Simulation summary

compound & space group & theory & result & lab value \\
\hline
Zn2SiSe4 & I-42m & DFT-r2SCAN & ρ$_{calc}$ 4.69 g/cm^3; formation energy with respect to competing phases 12 meV/atom; cohesive energy per atom 3.23 eV/atom & - \\
Sm3AuO6 & P-1 & r²SCANh & ρ$_{calc}$ 8.60 g/cm^3; formation energy with respect to competing phases -13 meV/atom & - \\
MgCo$_{16}$Ge$_{7}$O$_{32}$ & No. 8 & DFT-HSE06 & ρ$_{calc}$ 5.70 g/cm^3; formation energy with respect to competing phases 36 meV/atom & - \\
La$_{2}$Pt$_{7}$In$_{12}$ intermetallic & No. 174 & r²SCAN+rVV10 & ρ$_{calc}$ 11.28 g/cm^3; formation energy with respect to competing phases 35 meV/atom; cohesive energy per atom 4.66 eV/atom; Fermi-level density of states 0.39 per eV per atom & - \\
WMn2B4 & Immm & DFT-r2SCAN & ρ$_{calc}$ 9.37 g/cm^3; formation energy with respect to competing phases 37 meV/atom; cohesive energy per atom 5.99 eV/atom; Fermi-level density of states 0.30 per eV per atom & - \\
epsilon-Cu3Sn & Pmmn & r²SCAN+rVV10 & ρ$_{calc}$ 9.29 g/cm^3; formation energy with respect to competing phases 19 meV/atom; cohesive energy per atom 3.95 eV/atom; Fermi-level density of states 0.24 per eV per atom & density = 8.9 g/cm³ (orthorhombic Cu3Ti type) \\
ErCu4Au & F-43m & DFT-r2SCAN & ρ$_{calc}$ 11.86 g/cm^3; formation energy with respect to competing phases -31 meV/atom; Fermi-level density of states 0.54 per eV per atom & - \\
Ag$_{16}$Cu$_{8}$AuP$_{7}$Se$_{32}$ & No. 1 & DFT-r2SCAN & ρ$_{calc}$ 5.85 g/cm^3; formation energy with respect to competing phases 34 meV/atom; cohesive energy per atom 3.04 eV/atom & - \\
RbGaSn$_{3}$ intermetallic & No. 107 & r²SCAN+rVV10 & ρ$_{calc}$ 5.78 g/cm^3; formation energy with respect to competing phases 70 meV/atom; cohesive energy per atom 3.02 eV/atom; Fermi-level density of states 0.32 per eV per atom & - \\
Sc3Zr4N8 & C2/m & r²SCANh & ρ$_{calc}$ 5.48 g/cm^3; formation energy with respect to competing phases 95 meV/atom & - \\
SrPd$_{2}$Ga$_{2}$ intermetallic & No. 129 & DFT-r2SCAN & ρ$_{calc}$ 7.33 g/cm^3; formation energy with respect to competing phases 19 meV/atom; cohesive energy per atom 3.89 eV/atom; Fermi-level density of states 0.48 per eV per atom & - \\
RbZr$_{2}$(AsO$_{4}$)$_{3}$ & No. 167 & DFT-r2SCAN & ρ$_{calc}$ 3.83 g/cm^3; formation energy with respect to competing phases -40 meV/atom; cohesive energy per atom 5.33 eV/atom & - \\
orthorhombic perovskite cadmium hafnate & - & DFT-r2SCAN & ρ$_{calc}$ 9.05 g/cm^3; formation energy with respect to competing phases 18 meV/atom; cohesive energy per atom 5.96 eV/atom & - \\
HgAu$_{2}$SnSeS$_{3}$ & No. 8 & r²SCAN+rVV10 & ρ$_{calc}$ 7.46 g/cm^3; formation energy with respect to competing phases 134 meV/atom; cohesive energy per atom 3.12 eV/atom & - \\
Sr2Sb2O7 & P-1 & DFT-r2SCAN & ρ$_{calc}$ 4.98 g/cm^3; formation energy with respect to competing phases 201 meV/atom; cohesive energy per atom 4.73 eV/atom & - \\
Ti$_{2}$Ta$_{3}$Mo$_{4}$ intermetallic & No. 139 & DFT (LDA) & ρ$_{calc}$ 12.05 g/cm^3; formation energy with respect to competing phases 53 meV/atom; Fermi-level density of states 1.22 per eV per atom & - \\